With LAK on r2SCAN geometries, we obtain for an O atom (bonded to 1 In, 1 Ga and 1 Zn; 3.83 Å from the defect) at an O vacancy (charge +2; the missing O was bonded to 2 In and 1 Zn; nearest metals In at 2.3 Å, In at 2.6 Å, Zn at 2.8 Å, Ga at 2.9 Å and Ga at 3.4 Å) in a-InGaZnO (In:Ga:Zn = 3:2:1) (remark: such values missed their lab check; a learned potential made the glass) a C_Q(¹⁷O) of -4.70 MHz.
With RPBE//r2SCAN+rVV10, we obtain for the reaction H* + H* → H2(g) (recombinative desorption) at neighbouring atoms of two dimers in one row (Si-H and Si-H) on H-covered Si0.5Ge0.5(001)-2×1 (2.46 nm² surface cell) (remark: r2SCAN+rVV10 missed its lab check on barriers; one random arrangement of the alloy) an Ea of 2.15 eV, a barrier for the back reaction of the adsorbed products of 0.01 eV and an overall activation energy, largest rise from any state to a later one, with desorption included of 2.15 eV.
Calculations on Na2CdSn (space group P6_3/mmc) (structure optimized with r2SCAN) with r2SCAN + Boltzmann transport with a constant mean free path (remark: not checked against measurements; its Fermi surface is small, so slight doping could change this greatly) yield a three-axis-averaged transverse orbital Δρ/ρ(0) at Bℓ = 100 T nm (ℓ the mean free path) of 7.1 %, a three-axis-averaged transverse orbital Δρ/ρ(0) at Bℓ = 1000 T nm (ℓ the mean free path) of 190 %, an ordinary (orbital) longitudinal magnetoresistance averaged over three axes at a field–mean-free-path product of 100 T nm of 0.24 % and an ordinary (orbital) longitudinal magnetoresistance averaged over three axes at a field–mean-free-path product of 1000 T nm of 3.6 %.
With r2SCAN+rVV10, we obtain for a 5-layer stack of WSe2 in AbA CaC AbA BaB AcA stacking (stacking listed bottom to top, anions in uppercase) (remark: not checked against measurements) a calculated band gap of 1.2 eV.